Simulation summary

Crystal  Space group  Case  Method  Remark  Result  lab value
HfCoSi(001)  Pnma, #62  thickness t = 14.0 Å  DFT-r2SCAN  -  computed band gap 0.00 eV  -
LiTiIrSi  F-43m, #216  neutral silicon monovacancy (V_Si), 64-atom cell, μ_i = μ_i(pure element)  DFT-PBEsol  -  defect formation energy 4.95 eV  -
Cu3Sn  P6_3/mmc, #194  substitutional nickel impurity at the tin site (Ni_Sn), site fraction 1/6  r2SCAN+rVV10  doubtful  substitution energy 0.61 eV  -
Na3CuHg2Ge2S8  C2, #5  -  B3LYP  -  computed band gap 2.01 eV  -
Sb2SSe2  R3m, #160  substitutional chlorine impurity at the sulfur site (Cl_S), site fraction 1/7  r2SCAN+D3(BJ)  doubtful  lattice constant c 28.78 Å; mean distance from the doped site to its 3 nearest neighbours 3.014 Å; change in volume per atom 3.386 %  -
Ca3Co4Ga2(010)  C2/m, #12  thickness t = 4.1 Å  MACE-MPA-0 (machine-learned potential)  -  surface energy 1.01 J/m2  -
TaW2Mo  Immm, #71  neutral tungsten-on-tantalum antisite (W_Ta), cell size N_atoms = 36  r2SCAN+SOC  -  density of states within about 0.4 eV of the Fermi level 0.392 states/eV per atom  -
RuFeCoGa  F-43m, #216  substitutional zinc impurity at the cobalt site (Zn_Co), 25% Zn-doped  PBEsol+DMFT  -  largest lasting moment of a d shell in the paramagnet 2.572 μB; largest instantaneous moment of a d shell 2.786 μB  -
Pb3S2Se  C2/c, #15  substitutional antimony impurity at the selenium site (Sb_Se), site fraction 1/6  DFT-HSE06  -  computed widest gap near the Fermi level 0.447 eV; computed gap between filled and empty levels 0.000 eV  -
CdZn3S2Se2  Cm, #8  substitutional copper impurity at the cadmium site (Cu_Cd), site fraction 1/4  PET-OMat-S+D3(BJ) (machine-learned potential)  -  substitution energy 1.04 eV  -
Pd2Si  P31m, #157  substitutional antimony impurity at the palladium site (Sb_Pd) (4-fold site), site fraction 1/18  DFT-r2SCAN  -  density of states within about 0.4 eV of the Fermi level 0.269 states/eV per atom  -
Al5GaN2P3As  Cm, #8  -  DFT-PBEsol  -  volume 16.9 Å³/atom  -
Mn4CuO8  C2/m, #12  -  DFT-PBEsol  -  lattice constant a 9.814 Å; lattice constant b 5.619 Å; lattice constant c 6.512 Å; density 4.944 g/cm³; mean distance to the nearest neighbour 1.905 Å; β of the conventional cell 129.7 °  -
In2Si2O7  C2/m, #12  -  HISS  -  computed widest gap near the Fermi level 5.735 eV; computed gap between filled and empty levels 5.735 eV  -
Mn2Fe3Pt2Ni3  P4mm  (110) surface, 5.5 Å film  DFT-HSE06  not the ground state; doubtful  density of states within about 0.2 eV of the Fermi level 0.226 states/eV per atom; spin polarisation near the Fermi level 5.38 %  -
ZrSn4S2Se8  Cm, #8  freestanding sheet, 1 monolayer  optB88-vdW  doubtful: it includes the strain energy of another functional's geometry  energy of formation -0.42 eV/atom  -
cubic perovskite BaSnO3  -  substitutional erbium impurity at the barium site (Er_Ba), site fraction 1/8  MS-B86bl  doubtful: it includes the strain energy of another functional's geometry  substitution energy -0.15 eV  -
BaPdCuGa2(110)  P4/nmm, #129  thickness t = 10.9 Å  v2-sregTM  -  density of states within about 0.2 eV of the Fermi level 0.553 states/eV per atom  -
SrLa2RuO6  R-3, #148  -  N12  doubtful  computed widest gap near the Fermi level 1.614 eV  -
CdZn4SSe4  I-4m2, #119  neutral sulfur self-interstitial (S_i), 30-atom cell, μ_i = μ_i(pure element)  DFT-PBEsol  -  defect formation energy 1.35 eV  -
Cu4Ge2Te3Se3  P1, #1  -  DFT-PBEsol  -  volume 23.6 Å³/atom  -
In4GaTe3Se2(11-20)  R-3m, #166  thickness t = 6.3 Å  PET-OMat-S (machine-learned potential)  doubtful: the cell's symmetry or starting geometry may have kept it from a lower structure  surface energy 0.21 J/m2  -
PtPdCu2  Fm-3m  (110) surface, 6.3 Å film  EAM (force field)  -  surface energy 1.87 J/m2  -
NiAuSn4  P4/mmm  (101) surface, 3.7 Å film  DFT-PBEsol  -  surface energy 0.60 J/m2  -
TaMn2Co3(010)  Cmmm, #65  thickness t = 18.5 Å  WC  -  net moment 1.52 μB/atom  -
Sb4O5Cl2  P2_1/c, #14  substitutional sulfur impurity at the chlorine site (S_Cl), site fraction 1/8  DFT-r2SCAN  -  net spin moment of the cell 1 μB; largest spin moment on one atom 0.384 μB  -
Ba6IrPt(10-10)  R-3, #148  thickness t = 11.0 Å  DFT-HSE06  -  work function 2.33 eV  -
MgWPd6  P4/mmm  neutral Pd vacancy (next to 2 Mg, 8 Pd and 2 W), 32-atom cell  DFT-HSE06  -  density of states within about 0.4 eV of the Fermi level 0.313 states/eV per atom  -
HfTiBi  Pnma  (100) surface, 10.9 Å film  mTASK  -  work function 2.07 eV  -
A15 V3Pt  Pm-3n, #223  -  DFT-r2SCAN  -  lattice constant a 4.783 Å  a = 4.808 Å (cubic)
ScRuNiSi2(100)  I-4m2, #119  thickness t = 9.6 Å  DFT-PBEsol  -  computed band gap 0.00 eV  -
La3Ga3Ge  Imm2, #44  -  SevenNet-0 (machine-learned potential)  -  energy of formation -0.70 eV/atom  -